DFT results

substitutional Ag on the Ta site in amorphous Ru50Ta50, average over sites / r2SCAN meta-GGA (remark: not checked against measurements; a learned potential made the glass; only 2 sites gave a value) / substitution energy with bulk Ag and bulk Ta as reference states 1.46 eV
amorphous mixed oxide of indium, gallium and zinc in the atomic proportions 3:1:1, Ga atom (bonded to 5 O; 3.97 Å from the defect) at interstitial H (charge -1; as H on metal; nearest metals In at 1.8 Å, In at 2.2 Å, Ga at 2.9 Å, In at 3.0 Å and Zn at 3.7 Å) / HSE06 on r²SCAN geometries (remark: such values missed their lab check; a learned potential made the glass; usually not the lowest form at this charge; includes a lasting rearrangement of the glass) / ⁷¹Ga quadrupole coupling C_Q (eQV_zz/h) 16.3 MHz
P42/nmc tetragonal HfO2, Nd on 6.25% of cation sites, compensating O vacancies on 1.56% of O sites, in-plane cell vectors of the polar phase's (111) plane scaled by +2% biaxial strain, own orientation of lowest energy, one special quasi-random Hf30Nd2O63 cell / r²SCAN+rVV10 (remark: the tetragonal cell is distorted, and is tetragonal only on average) / mean Born charge of neodymium 4.12 e / mean Born charge of hafnium 5.18 e / mean Born charge of oxygen -2.60 e
reaction SiH2ClBr(g) + e⁻ → SiH2Br(g) + Cl⁻(g) / ωB97M-V//ωB97X-D3(BJ) (remark: not checked against measurements) / thermodynamic threshold energy at 0 K 1.14 eV
third transition state in the aqueous cleavage of the Si-O bond of SiF3-OSO2OH (a cluster model of SiO2 in sulfuric acid) by HF2⁻, 3 further explicit waters, etchant at 1 mol/L, associative path; at this point: Si-O breaks and 2 H transfers / B3LYP-D4/C-PCM / d(Si–O) for the bond to the leaving group 2.993 Å / absolute value of the imaginary frequency 50 cm⁻¹
one iridium atom on an unsupported, defect-free monolayer of InSe, adatom at its adsorption site, supercell with 64 sheet atoms / r²SCAN+rVV10 / E_HOMO − E_vac (atom side) -5.49 eV / lowest unoccupied eigenvalue aligned to the electrostatic vacuum potential on the atom's side -4.56 eV
gaseous SiBr⁺, singlet, cation of: bromosilylidyne radical / ωB97X-D3(BJ) / silicon–bromine distance 2.096 Å
a-InGaZnO4 cooled at a rate of 3 × 10¹² K/s, O atom (bonded to 2 In and 1 Ga at 1.88 to 2.19 Å), non-defective cell, melt-quench realization 7 / r2SCAN meta-GGA (remark: such values missed their lab check; a learned potential made the glass; the sign means little, as η is near 1) / ¹⁷O NMR quadrupolar coupling parameter C_Q -5.30 MHz / asymmetry η_Q of the quadrupole coupling tensor 0.95
reaction SiN(C(CH3)(NCH3))(CH3)* → Me-amd* + Si* on Si-terminated MnP-type RhSi(011) (axes b < a < c), Me-amd: N,N'-dimethylacetamidinate / RPBE//rev-vdW-DF2 / intrinsic activation energy of the surface step, from the adsorbed reactant 1.05 eV
hydroxylated monoclinic-phase HfO2 (001), bridging OH site density 7.6 per nm², reaction O-H* + O-Hf(NEtMe)3* → (O)2Hf(NEtMe)2* + HNEtMe (later ligand exchange; following O-H* + Hf(NEtMe)4 → O-Hf(NEtMe)3* + HNEtMe; the grafted Hf is bonded to two O and one OH of the surface), lateral cell area of 1.06 nm² / r²SCAN+rVV10 / Bader charge of the reacting O atom at the transition state -1.35 e / Bader charge of the reacting H atom at the transition state 0.59 e / Bader charge of the reacting Hf atom at the transition state 2.59 e / Bader charge of the reacting N atom at the transition state -1.25 e
cubic diamond (carbon), O-vacancy pair (O_C–V_C), q = -1, S = 3/2, approximate Cs symmetry / PBEsol on HSE06 geometries (remark: the ground state is unsure) / net unpaired spin on all carbon atoms combined 2.85 electrons / net unpaired spin on all oxygen atoms combined 0.14 electrons
free-standing (100) slab of nonpolar orthorhombic (Pbcn) Hf0.5Zr0.5O2 with 6 cation layers, Miller indices referred to a 4.9 × 5.7 × 5.2 Å cell, alternating Hf and Zr planes, 2 H2O adsorbed per 30 Å² cell on each surface / PBEsol on r²SCAN+rVV10 geometries (remark: not checked against measurements) / relative energy ΔE taking the bulk m-phase (P21/c) and isolated H2O at 0 K as zero 112.3 meV per cation / bulk energy difference ΔE, parent phase minus monoclinic (P21/c) phase 146.2 meV per cation
Bi3Se4 in R-3m, no. 166, r²SCAN geometry / r²SCAN + SOC (remark: without dispersion, so weakly bound layers or chains may lie too far apart) / areal ballistic conductance for transport normal to the (0001) plane 0.115 ×10¹⁵ S/m² / areal ballistic conductance for transport normal to the (10-10) plane 0.221 ×10¹⁵ S/m² / areal ballistic conductance for transport normal to the (11-20) plane 0.225 ×10¹⁵ S/m² / areal ballistic conductance for transport normal to the (10-11) plane 0.220 ×10¹⁵ S/m²
wurtzite GaN doped with 4.17% Yb on the cation sites, no applied stress, one SQS realization with cell contents Ga46Yb2N48 / DFT-LDA (remark: not checked against measurements) / clamped static relative permittivity perpendicular to the c axis 9.89 / clamped static relative permittivity along the c axis 10.97
HF adspecies on the Al termination of Al3Ta(110) / detailed balance with unit sticking on r²SCAN+rVV10//rev-vdW-DF2 (remark: the same calculation in rev-vdW-DF2 missed its lab check on binding energies) / log₁₀ of the desorption rate coefficient in s⁻¹ at 200 °C 10.7 / log₁₀ of the desorption rate coefficient in s⁻¹ at 300 °C 11.2 / log₁₀ of the desorption rate coefficient in s⁻¹ at 400 °C 11.5
H-transfer step from adsorbed CH3CHCH to the Ni(111) surface, CH3CHCH* → CH3CCH* + H* / RPBE//rev-vdW-DF2 (remark: not checked against measurements) / ΔE of reaction with adsorbates at infinite separation -0.46 eV